Calculated properties

monoclinic Tb-Fe-Al compound Tb$_2$Fe$_3$Al (P2$_1$) (double counting: fixed, bands: r2scan, kelvin: 600) was studied in r2SCAN+DMFT at 600 K with a fixed double counting, paramagnetic, with an assumed rate for phonons, where its ρ(T = 600 K) calculated within DMFT equals 171 μΩ-cm.
hexagonal manganese nickel germanide (MnNi$_3$Ge$_2$) (P6$_3$/mmc) was studied in r2SCAN+DMFT at 600 K with a fixed double counting, paramagnetic, with an assumed rate for phonons, where its ρ(T = 600 K) calculated within DMFT equals 108 μΩ-cm and its S (DMFT, 600 K) equals 16.3 μV/K.
cubic Sc-Fe-Co compound ScFeCo$_2$ (Fm$\bar{3}$m) (double counting: fixed, bands: r2scan, kelvin: 600) was studied in r2SCAN+DMFT at 600 K with a fixed double counting, paramagnetic, with an assumed rate for phonons, where its ρ(T = 600 K) calculated within DMFT equals 126 μΩ-cm and its S (DMFT, 600 K) equals 7.7 μV/K.
Fe3Co4Ge (P4/mmm) was studied in r2SCAN+DMFT at 600 K with a fixed double counting, paramagnetic, with an assumed rate for phonons, where its ρ(T = 600 K) calculated within DMFT equals 138 μΩ-cm and its S (DMFT, 600 K) equals -15.1 μV/K.
Within r2SCAN+DMFT at 600 K with a fixed double counting, paramagnetic, with an assumed rate for phonons, monoclinic iron cobalt silicide (Fe$_8$Co$_2$Si) (C2/m) (double counting: fixed, bands: r2scan, kelvin: 600) is found to have a ρ(T = 600 K) calculated within DMFT of 89 μΩ-cm and a S (DMFT, 600 K) of -0.4 μV/K.
Within r2SCAN+DMFT at 600 K with a fixed double counting, paramagnetic, with an assumed rate for phonons, Co2FeGa (Fm-3m) (double counting: fixed, bands: r2scan, kelvin: 600) is found to have a ρ(T = 600 K) calculated within DMFT of 201 μΩ-cm and a S (DMFT, 600 K) of -17.7 μV/K.
Within r2SCAN+DMFT at 600 K with a fixed double counting, paramagnetic, with an assumed rate for phonons, orthorhombic Fe-Rh compound Fe$_3$Rh$_5$ (Cmmm) is found to have a ρ(T = 600 K) calculated within DMFT of 58 μΩ-cm and a S (DMFT, 600 K) of 0.2 μV/K.
orthorhombic lanthanum manganese germanide (LaMn$_6$Ge$_6$) (Cmmm) was studied in r2SCAN+DMFT at 600 K with a fixed double counting, paramagnetic, with an assumed rate for phonons, where its ρ(T = 600 K) calculated within DMFT equals 231 μΩ-cm and its S (DMFT, 600 K) equals -8.4 μV/K.
Within r2SCAN+DMFT at 600 K with a fixed double counting, paramagnetic, with an assumed rate for phonons, cubic Re-Fe compound Re$_{12}$Fe$_{17}$ (I$\bar{4}$3m) is found to have a ρ(T = 600 K) calculated within DMFT of 117 μΩ-cm and a S (DMFT, 600 K) of 2.4 μV/K.
Within r2SCAN+DMFT at 600 K with a fixed double counting, paramagnetic, with an assumed rate for phonons, rhombohedral Fe-Co compound Fe$_8$Co (R$\bar{3}$) (double counting: fixed, bands: r2scan, kelvin: 600) is found to have a ρ(T = 600 K) calculated within DMFT of 65 μΩ-cm and a S (DMFT, 600 K) of -0.9 μV/K.
tetragonal lanthanum nickel oxide (La$_{16}$Ni$_8$O$_{33}$) (I$\bar{4}$) was studied in r2SCAN+DMFT at 600 K, paramagnetic, with an assumed rate for phonons, where its ρ(T = 600 K) calculated within DMFT equals 2541 μΩ-cm.
Within r2SCAN+DMFT at 600 K with a fixed double counting, paramagnetic, with an assumed rate for phonons, cubic Fe-Ir compound Fe$_7$Ir (Im$\bar{3}$m) is found to have a ρ(T = 600 K) calculated within DMFT of 69 μΩ-cm and a S (DMFT, 600 K) of 3.3 μV/K.
Within r2SCAN+DMFT at 600 K with a fixed double counting, paramagnetic, with an assumed rate for phonons, hexagonal tantalum manganese silicide (TaMnSi) (P$\bar{6}$2m) (remark: with mostly assumed scattering) is found to have a ρ(T = 600 K) calculated within DMFT of 121 μΩ-cm.
Within r2SCAN+DMFT at 600 K with a fixed double counting, paramagnetic, with an assumed rate for phonons, Y2Mn5Co12 (R-3m) is found to have a ρ(T = 600 K) calculated within DMFT of 96 μΩ-cm and a paramagnetic DMFT Seebeck coefficient at 600 K of 0.0 μV/K.
D019 Fe$_3$Sn was studied in r2SCAN+DMFT at 600 K with a fixed double counting, paramagnetic, with an assumed rate for phonons, where its ρ(T = 600 K) calculated within DMFT equals 134 μΩ-cm and its paramagnetic DMFT Seebeck coefficient at 600 K equals -8 μV/K.
Within r2SCAN+DMFT at 600 K with a fixed double counting, paramagnetic, with an assumed rate for phonons, tetragonal erbium manganese germanide (ErMn$_2$Ge$_2$) (I4/mmm) is found to have a ρ(T = 600 K) calculated within DMFT of 282 μΩ-cm and a paramagnetic DMFT Seebeck coefficient at 600 K of 4 μV/K.
tetragonal Co-Ru compound CoRu$_8$ (I4/mmm) was studied in r2SCAN+DMFT at 600 K with a fixed double counting, paramagnetic, with an assumed rate for phonons (remark: with mostly assumed scattering), where its ρ(T = 600 K) calculated within DMFT equals 11 μΩ-cm and its S (DMFT, 600 K) equals 9.4 μV/K.
Within r2SCAN+DMFT at 600 K with a fixed double counting, paramagnetic, with an assumed rate for phonons, orthorhombic thorium manganese silicide (ThMnSi$_2$) (Cmcm) is found to have a ρ(T = 600 K) calculated within DMFT of 124 μΩ-cm and a paramagnetic DMFT Seebeck coefficient at 600 K of -8 μV/K.
trigonal Fe-Co-Ga compound Fe$_2$Co$_3$Ga (P$\bar{3}$m1) was studied in r2SCAN+DMFT at 600 K with a fixed double counting, paramagnetic, with an assumed rate for phonons, where its ρ(T = 600 K) calculated within DMFT equals 163 μΩ-cm and its S (DMFT, 600 K) equals -13.7 μV/K.
tetragonal calcium cobalt nitride (CaCoN) (P4$_2$/mmc) was studied in r2SCAN+DMFT at 600 K with a fixed double counting, paramagnetic, with an assumed rate for phonons, where its ρ(T = 600 K) calculated within DMFT equals 100 μΩ-cm and its paramagnetic DMFT Seebeck coefficient at 600 K equals 5 μV/K.
Within r2SCAN+DMFT at 600 K with a fixed double counting, paramagnetic, with an assumed rate for phonons, tetragonal Mn-Fe compound Mn$_2$Fe (I4/mmm) is found to have a ρ(T = 600 K) calculated within DMFT of 94 μΩ-cm and a paramagnetic DMFT Seebeck coefficient at 600 K of -2 μV/K.
Within r2SCAN+DMFT at 600 K with a fixed double counting, paramagnetic, with an assumed rate for phonons, tetragonal Fe-Co-Al compound FeCo$_5$Al$_4$ (P4/mmm) is found to have a ρ(T = 600 K) calculated within DMFT of 130 μΩ-cm and a paramagnetic DMFT Seebeck coefficient at 600 K of -14 μV/K.
Within r2SCAN+DMFT at 600 K, paramagnetic, with an assumed rate for phonons, hexagonal lithium barium osmium oxide (LiBa$_3$Os$_2$O$_9$) (P6$_3$/mmc) is found to have a ρ(T = 600 K) calculated within DMFT of 1270 μΩ-cm.
tetragonal Fe-Pt compound Fe$_4$Pt$_5$ (I4/mmm) was studied in r2SCAN+DMFT at 600 K with a fixed double counting, paramagnetic, with an assumed rate for phonons, where its ρ(T = 600 K) calculated within DMFT equals 79 μΩ-cm and its S (DMFT, 600 K) equals -11.4 μV/K.
orthorhombic Fe-Ga-Al compound Fe$_4$GaAl$_3$ (Pmmm) was studied in r2SCAN+DMFT at 600 K with a fixed double counting, paramagnetic, with an assumed rate for phonons, where its ρ(T = 600 K) calculated within DMFT equals 98 μΩ-cm and its S (DMFT, 600 K) equals -4.7 μV/K.
Within r2SCAN+DMFT at 600 K with a fixed double counting, paramagnetic, with an assumed rate for phonons, trigonal manganese cobalt germanide (MnCo$_3$Ge$_2$) (P$\bar{3}$m1) is found to have a ρ(T = 600 K) calculated within DMFT of 127 μΩ-cm and a S (DMFT, 600 K) of -36.7 μV/K.
Within r2SCAN+DMFT at 600 K with a fixed double counting, paramagnetic, with an assumed rate for phonons, rhombohedral Mg-Mn-Ga compound Mg$_2$MnGa$_3$ (R$\bar{3}$m) (double counting: fixed, bands: r2scan, kelvin: 600) is found to have a ρ(T = 600 K) calculated within DMFT of 153 μΩ-cm.
VFe3Si2 (C2/m) (double counting: fixed, bands: r2scan, kelvin: 600) was studied in r2SCAN+DMFT at 600 K with a fixed double counting, paramagnetic, with an assumed rate for phonons (remark: with mostly assumed scattering), where its ρ(T = 600 K) calculated within DMFT equals 237 μΩ-cm.
Within r2SCAN+DMFT at 600 K with a fixed double counting, paramagnetic, with an assumed rate for phonons, bct BFe$_3$ (double counting: fixed, bands: r2scan, kelvin: 600) is found to have a ρ(T = 600 K) calculated within DMFT of 85 μΩ-cm.